Calculated properties

bare Ru(0001), reaction [CHO2]* + Hf(NMe2)4 → NMe2* + [CHO2]Hf(NMe2)3* (Hf(NMe2)4 = tetrakis(dimethylamido)hafnium) at a full inhibitor layer of HCOOH (bound by HCOOH → CHO2* + ½ H2; 7.6 per nm²), 1.57 nm² cell / rev-vdW-DF2//r2SCAN+rVV10 (remark: not checked against measurements; an inhibitor lifts off the surface, over an unknown barrier; includes a rearrangement of the surface) / transition-state energy (relative to the separated reactants) 1.52 eV / activation barrier (from the adsorbed state) 2.32 eV
amorphous InGaZnO4 with 6.9 OH/nm², reaction MoO2Cl2 → MoO2Cl* + Cl* at a full inhibitor layer of butanethiol (bound by BuSH + OH* → C4H9S* + H2O; 5.2 per nm²), less one molecule per cell,, in-plane cell area 1.16 nm² / r2SCAN+rVV10 (remark: not checked against measurements; one patch of a glass that a learned potential made; the slab has a lower form; the top may be a constrained point on the way into the layer) / transition-state energy (relative to the separated reactants) -0.60 eV
amorphous SiO2 with 4.1 OH/nm², reaction O-[C3H9Si]* + HfI4 → O-HfI3* + [C3H9Si]I at a full inhibitor layer of (dimethylamino)trimethylsilane (bound by SiMe3(NMe2) + H* → SiC3H9* + C2H7N; 2.8 per nm²), in-plane cell area 1.45 nm² / HSE06-D3(BJ)//r2SCAN+rVV10 (remark: not checked against measurements; one patch of a glass that a learned potential made; the slab has a lower form) / transition-state energy (relative to the separated reactants) 1.32 eV / activation barrier (from the adsorbed state) 1.99 eV / reaction energy (from the separated reactants to the adsorbed products) -0.52 eV / reaction energy (from the separated reactants to the separated products) -0.70 eV
amorphous HfO2 with 6.7 OH per nm², reaction [C2H2N3]* + Hf(NMe2)4 → NMe2* + [C2H2N3]Hf(NMe2)3* (Hf(NMe2)4 = tetrakis(dimethylamido)hafnium) at a full inhibitor layer of 1,2,4-triazole (bound by triazole + OH* → C2H2N3* + H2O; 4.2 per nm²), 1.19 nm² cell / optB88-vdW//r2SCAN+rVV10 (remark: not checked against measurements; an unconfirmed saddle; one patch of a glass that a learned potential made) / transition-state energy (relative to the separated reactants) -0.31 eV / activation barrier (from the adsorbed state) 1.18 eV
amorphous Al2O3 with 7.2 OH per nm², reaction O-H* + hexyne → O-(hexyne·H)* (hexyne = 3-hexyne), 1.11 nm² cell / r2SCAN+rVV10 (remark: this method missed its lab check on barriers; a lower path may exist; one patch of a glass that a learned potential made; the slab has a lower form) / transition-state energy (relative to the separated reactants) 0.93 eV
bare W(110) slab, reaction MoCl5 → MoCl4* + Cl* at a full inhibitor layer of bis(dimethylamino)dimethylsilane (bound by SiMe2(NMe2)2 → SiC4H12N* + C2H6N*; 1.3 per nm²), less one molecule per cell,, in-plane cell area 1.48 nm² / optB88-vdW//r2SCAN+rVV10 (remark: not checked against measurements) / transition-state energy (relative to the separated reactants) -5.58 eV / activation barrier (from the adsorbed state) 0.40 eV / shift of the transition-state energy by the inhibitor (inhibited less uninhibited surface, each at its best site) 0.41 eV / reaction energy (from the separated reactants to the adsorbed products) -5.88 eV
bare Mo(110) slab, reaction Zr(NMe2)4 → Zr(NMe2)3* + NMe2* (Zr(NMe2)4 = tetrakis(dimethylamido)zirconium), in-plane cell area 1.12 nm² / RPBE//r2SCAN+rVV10 (remark: r2SCAN+rVV10 missed its lab check on barriers; a higher saddle may lie on the way) / transition-state energy (relative to the separated reactants) 0.31 eV
amorphous Si3N4 with 4.3 NH2 and 4.3 NH per 100 Å² of surface, reaction Hf(NMe2)4 → HfC8H24N4* (in which the surface's N-Si bond parts; Hf(NMe2)4 = tetrakis(dimethylamido)hafnium), in-plane cell area 1.16 nm² / ωB97M-V//r2SCAN+rVV10 (remark: r2SCAN+rVV10 missed its lab check on barriers; its edge-sharing tetrahedra may be unusually reactive; one patch of a glass that a learned potential made; the slab has a lower form) / transition-state energy (relative to the separated reactants) -0.07 eV